trigonal In<sub>2</sub>TiF<sub>6</sub> in No. 164; r2SCAN+U; formation energy from the elements: -2.85 eV atom⁻¹
Rb2CaThO4 in P2/m; r²SCAN; formation energy from the elements: -2.84 eV atom⁻¹
orthorhombic CsPtUO<sub>6</sub> in No. 74; r²SCAN; formation energy from the elements: -2.02 eV atom⁻¹
tetragonal ScNi<sub>9</sub>Sb<sub>2</sub> in No. 123; r²SCAN; formation energy from the elements: -0.20 eV atom⁻¹
cubic TbHg in No. 221; r²SCAN; formation energy from the elements: -0.59 eV atom⁻¹
CoZn5 in Cm; r²SCAN; formation energy from the elements: 0.00 eV atom⁻¹
hexagonal ZrPdIn in No. 189; r²SCAN; formation energy from the elements: -0.68 eV atom⁻¹
tetragonal Ba<sub>2</sub>Sc<sub>2</sub>Bi<sub>2</sub>S in No. 139; r2SCAN+rVV10; formation energy from the elements: -1.35 eV atom⁻¹
orthorhombic Sr<sub>2</sub>Si<sub>3</sub> in No. 63; r²SCAN; formation energy from the elements: -0.45 eV atom⁻¹
monoclinic TmI<sub>3</sub> in No. 12; r2SCAN+rVV10; formation energy from the elements: -1.59 eV atom⁻¹; vs measured: TmI3 (R-3): formation enthalpy -575 kJ/mol (298 K)
La4P2TeSe in P2/m; r2SCAN+rVV10; formation energy from the elements: -2.01 eV atom⁻¹
cubic Yb in No. 229; r²SCAN; formation energy from the elements: -0.02 eV atom⁻¹
hexagonal Rb<sub>3</sub>GdSi<sub>2</sub>O<sub>7</sub> in No. 194; r²SCAN; formation energy from the elements: -2.88 eV atom⁻¹
orthorhombic Hf<sub>3</sub>AgC in No. 63; r²SCAN; formation energy from the elements: -0.48 eV atom⁻¹
cubic Ba<sub>4</sub>YPu<sub>3</sub>O<sub>12</sub> in No. 229; r²SCAN; formation energy from the elements: -3.32 eV atom⁻¹
orthorhombic Ni<sub>14</sub>PtAl in No. 38; r²SCAN; formation energy from the elements: -0.10 eV atom⁻¹
orthorhombic Mg<sub>5</sub>Ir<sub>6</sub>Sn in No. 65; r²SCAN; formation energy from the elements: -0.38 eV atom⁻¹
monoclinic Ba<sub>6</sub>As<sub>2</sub>PN in No. 14; r2SCAN+rVV10; formation energy from the elements: -1.13 eV atom⁻¹
orthorhombic Ca<sub>2</sub>LaMn<sub>2</sub>O<sub>7</sub> in No. 63; r2SCAN+U; formation energy from the elements: -2.88 eV atom⁻¹
triclinic Ba<sub>2</sub>Cu<sub>2</sub>FeF<sub>12</sub> in No. 2; r2SCAN+U; formation energy from the elements: -2.87 eV atom⁻¹
orthorhombic Y<sub>2</sub>InAs in No. 63; r2SCAN+rVV10; formation energy from the elements: -1.19 eV atom⁻¹
monoclinic AgP<sub>2</sub>HS<sub>6</sub> in No. 15; r²SCAN; formation energy from the elements: -0.17 eV atom⁻¹
monoclinic La<sub>3</sub>Ir<sub>2</sub>Zn<sub>4</sub> in No. 12; r²SCAN; formation energy from the elements: -0.57 eV atom⁻¹
rhombohedral BaRh<sub>2</sub>Cu in No. 166; r²SCAN; formation energy from the elements: -0.13 eV atom⁻¹